Computed values

Within r2SCAN+D4, the (11-20) surface of Cd4ZnS4Se [#160] (4.1 Å film) is found to have a computed minimum direct energy gap of 2.515 eV.
Within HISS+SOC, the (100) surface of Sc2In3GaN6 [C2/m] (4.8 Å film) (remark: doubtful: the gap is so narrow that the bands may be crossed or inverted) is found to have a computed minimum direct energy gap of 0.457 eV.
A nanosheet of ordered MoS0.5Se1.5 [#26] (1 layer) was studied in HISS, where its computed minimum direct energy gap equals 2.115 eV.
Within HSE12s, the (0 0 1) surface of lead polonide [#225] (9.9 Å film) is found to have a computed minimum direct energy gap of 0.788 eV.
The (0 0 1) surface of Ba5Sb4 [#64] (9.0 Å film) was studied in HSE06, where its computed minimum direct energy gap equals 1.559 eV.
Within r2SCAN+rVV10, a sheet of Li2PtBr6 [P-31m] (3 layers) is found to have a computed minimum direct energy gap of 2.067 eV.
Within PBEsol+D3(BJ), α-magnesium sesquicarbide is found to have a computed minimum direct energy gap of 2.639 eV.
The (1 0 0) surface of CdZn4S3Te2 [#44] (8.1 Å film) was studied in r2SCAN+D3(BJ)-ATM, where its computed minimum direct energy gap equals 1.923 eV.
The (0 1 0) surface of ordered Mg0.5Cd0.5Te [#12] (4.2 Å film) was studied in HSE06, where its computed minimum direct energy gap equals 1.895 eV.
The (0 0 1) surface of TlCO2H [#52] (5.8 Å film) was studied in HISS+SOC, where its computed minimum direct energy gap equals 4.263 eV.
RuSe2 [C2/m] was studied in HSE06+D3, where its computed minimum direct energy gap equals 0.813 eV.
Within HSE12, the (001) surface of alpha-cristobalite BeF2 [P41212] (6.6 Å film) is found to have a computed minimum direct energy gap of 9.742 eV.
Within GW (G0W0@PBEsol), the (11-20) surface of CdZn2S2Se [R3m] (3.9 Å film) is found to have a computed minimum direct energy gap of 4.732 eV.
The (0 1 0) surface of Ba2TiS3Se [#71] (12.2 Å film) was studied in optB88-vdW (remark: doubtful: the gap is so narrow that the bands may be crossed or inverted), where its computed minimum direct energy gap equals 0.377 eV.
CdGaSbSe [#160] was studied in r2SCAN, where its computed minimum direct energy gap equals 0.574 eV.
Cd5ZnTe6 [#157] was studied in r2SCAN+rVV10, where its computed minimum direct energy gap equals 1.209 eV.